orthorhombic GaAlPBi (space group Pmm2, no. 25) by PBEsol -> formation energy -0.1 eV per atom
L10 AuCu by MACE-MPA-0 (machine-learned potential) -> shear modulus (Hill average) 33.42 GPa, Young's modulus (Hill average) 92.42 GPa, elastic constant C11 162.7 GPa, elastic constant C12 110.9 GPa, elastic constant C13 124.2 GPa, elastic constant C33 141.3 GPa [measured: AuCu (fcc, Fm-3m): Young's modulus 102.97 GPa (polycrystal)]
Rb5LiS6 (space group Amm2) by r2SCAN -> mean electron effective mass 0.74 electron masses
MgCd4Se2Te3 (space group I-4m2) by LDA -> theoretical smallest direct gap 0.592 eV
rhombohedral NdAuAl₄Ge₂ (space group R3̄m, no. 166) by PET-OMat-S (machine-learned potential) -> volume 21 Å³ per atom
HgZn3S2Se2 (space group P3m1) by r2SCAN (remark: without LO-TO splitting) -> highest zone-center phonon frequency 319 cm⁻¹
indium trichloride (InCl₃), 2D sheet by rSCAN -> ionization potential 8.6 eV
rock-salt titanium(IV) carbide (space group Fm3̄m, no. 225) by PBEsol -> formation energy -0.9 eV per atom [measured: formation enthalpy -183.5 kJ/mol (298 K)]
tetragonal HfZr₃O₈ (space group P4̄m2, no. 115), [001]–[110] shear strain: +4.5% by MACE-MPA-0 (machine-learned potential) -> energy relative to the unstrained cell -1.410 meV/atom, shear stress -0.054 GPa
monoclinic WMo₅ (space group C2/m, no. 12), (100)-plane biaxial strain: +3%, cell clamped out of plane by EAM (force field) -> energy relative to the unstrained cell 53.56 meV/atom, mean in-plane stress, positive in tension 16.93 GPa
tetragonal FePt₂Ni (space group P4/mmm, no. 123) by PET-OMat-S (machine-learned potential) -> lowest optical phonon at the zone centre (negative if imaginary) 105.5 cm⁻¹
trigonal Ge₃SiC₂ (space group P3m1, no. 156), at p = 0.5 GPa by GFN1-xTB (tight binding) -> volume 16 Å³ per atom
tetragonal SiWO₅ (space group I4mm, no. 107) by HSE06@PBE -> theoretical band gap 3.4 eV
rhombohedral La₄HfZr₂O₁₂ (space group R3̄, no. 148), ε = +2% along [112̄0], all other strain components zero by PET-OMat-S (machine-learned potential) -> energy relative to the unstrained cell 4.774 meV/atom, uniaxial stress, positive in tension 5.393 GPa
hexagonal Mg₂Ni, -0.5% biaxial strain parallel to (112̄0) by PBEsol -> lattice constant a 5.126 Å, lattice constant c 13.01 Å, density 3.598 g/cm³, mean distance to the nearest neighbour 2.610 Å, shortest distance from Ni to its first shell of neighbours 2.563 Å, longest distance from Ni to its first shell of neighbours 2.662 Å [measured: unstrained Mg2Ni (Mg2Ni type, P6222): a = 5.19, c = 13.21 Å, density 3.46 g/cm³]
orthorhombic Pb₃ZrTi₂O₉ (space group Pmm2, no. 25), -1% biaxial strain parallel to (100) by r2SCAN -> longest distance from Pb to its first shell of neighbours 2.899 Å, strain normal to the (100) plane 0.761 %
Al2ScTaO7 (space group Cmmm) by HSEsol -> theoretical band gap 3.5 eV
hexagonal ErHf (space group P6̄m2, no. 187) by PET-OMat-S (machine-learned potential) -> volume 26 Å³ per atom
3R-ScCuO₂, at p = 3 GPa by PBEsol -> lowest optical phonon at the zone centre (negative if imaginary) 131.6 cm⁻¹, mean electronic relative permittivity 6.125, long-wavelength refractive index (mean over directions) 2.475, birefringence (extraordinary less ordinary index) -0.169
monoclinic In₈P₃As₅ (space group Pm, no. 6), ordered, space group Pm, 50% unlike pairs by r2SCAN -> density 5.246 g/cm³, mean distance to the nearest neighbour 2.590 Å, lattice constant a 7.386 Å, lattice constant b 4.266 Å, lattice constant c 14.14 Å, β of the conventional cell 100.1 °
KC (space group Immm) by PBEsol -> bulk modulus 22 GPa
rhombohedral NbRu₃O₈ (space group R3̄, no. 148), -2.4% strain applied along the [11̄00] axis by MACE-MPA-0 (machine-learned potential) -> energy relative to the unstrained cell 3.798 meV/atom, uniaxial stress, positive in tension -4.971 GPa
tetragonal ZnHgSTe (space group P4/mmm, no. 123) by r2SCAN -> density of states within about 0.2 eV of the Fermi level 0.303 states/eV per atom, mean Fermi velocity 7.893 10⁵ m/s
rhombohedral PtAu (space group R3̄m, no. 166) by r2SCAN -> formation energy 0.0 eV per atom